Simulation summary

orthorhombic KCNS, +1% axial strain in the [100] direction by GGA-PBEsol (remark: doubtful) => hole mass (harmonic mean over directions) 1.445 m_e
monoclinic cesium palladium mercury chloride Cs2PdHg2Cl8 (C2/m, no. 12) by r2SCAN+rVV10 (remark: doubtful) => hole mass (harmonic mean over directions) 3.228 m_e
hexagonal Al4SiC4 (P63mc, no. 186), ε_biax = -3% in the (0001) plane by r²SCAN => hole mass (harmonic mean over directions) 1.021 m_e, energy relative to the unstrained cell 33.49 meV/atom, mean in-plane stress, positive in tension -16.93 GPa
monoclinic Ge4Se3Te (Pm, no. 6) by HLE17 => hole mass (harmonic mean over directions) 0.523 m_e
α-carbon tetrafluoride (C2/c, no. 15), at p = 1 GPa by HSE06+D3 (remark: doubtful) => hole mass (harmonic mean over directions) 7.783 m_e
rhombohedral CB4Cl6O (R3m, no. 160) by MS-B86bl => hole mass (harmonic mean over directions) 4.920 m_e
trigonal Al4Ga4Te3SeS4 (P3m1, no. 156), ε = -4.5% along [11-20], all other strain components zero by r2SCAN+D3(BJ) (remark: doubtful) => hole mass (harmonic mean over directions) 0.275 m_e
Al2S3 (C2/c), on the lattice of Al2Se3 by GGA-PBEsol (remark: doubtful) => hole mass (harmonic mean over directions) 0.771 m_e
tetragonal cadmium magnesium sulfide CdMgS2 (I-42d, no. 122), using the PbMgS2 cell parameters by SCAN+rVV10 => hole mass (harmonic mean over directions) 0.565 m_e
In3P2As (I-4m2) by r²SCAN => hole mass (harmonic mean over directions) 0.120 m_e
trigonal indium tin chromium fluoride InSnCrF6 (P3, no. 143) by r2SCAN+rVV10 (remark: doubtful) => hole mass (harmonic mean over directions) 3.459 m_e, shear modulus (Hill average) 13.49 GPa, Young's modulus (Hill average) 34.21 GPa, elastic constant C11 63.20 GPa, elastic constant C12 38.17 GPa, elastic constant C13 13.01 GPa
CdI2-type nickel dioxide, +1.5% axial strain in the [0001] direction by LAK (remark: doubtful) => hole mass (harmonic mean over directions) 3.718 m_e